DFT results

When an O atom (bonded to 3 In; 2.62 Å from the defect) at an O vacancy holding one H (charge +1; as H on metal; the missing O was bonded to 4 In; nearest metals In at 2.1 Å, In at 2.2 Å, In at 2.3 Å, In at 2.6 Å and In at 3.5 Å) in amorphous In-Ga-Zn oxide (In:Ga:Zn = 10:1:1) is calculated with r2SCAN (remark: not checked against measurements; a learned potential made the glass; without the cell's charged background, about 0.2 eV higher per unit of positive charge; with the core hole its sign may differ), the initial-state contribution to the O 1s binding energy shift from the average over O atoms in the defect-free film is -0.31 eV and the initial-state O 1s core-level binding energy shift relative to the same atom in the defect-free structure is -0.31 eV.